Computed values

Crystal; System; Functional; Result
I-42d ZnSnSb2(110) on F-43m ScNiBi(110); -; r2SCAN+rVV10 with HSE06 band edges; "VBO (ZnSnSb2 relative to ScNiBi) -0.44 eV; CBO (ZnSnSb2 relative to ScNiBi) -0.28 eV"
Sn in place of Al or In at the interface of In0.5Al0.5As on InP(001); 1.43×10¹⁴ per cm²; r²SCAN; "E_rel (In site, InP interior, main interface site = 0) 0.13 eV; energy at the In site in the seventh atomic layer of InP relative to the main interface site 0.13 eV; energy on the In site in the third InP atomic layer relative to the main interface site 0.12 eV; energy with respect to the main interfacial site when replacing indium in the first atomic layer of InP 0.09 eV; energy at the In site in the second atomic layer of In0.5Al0.5As relative to the main interface site 0.00 eV; energy at the Al site in the second atomic layer of In0.5Al0.5As relative to the main interface site 0.10 eV"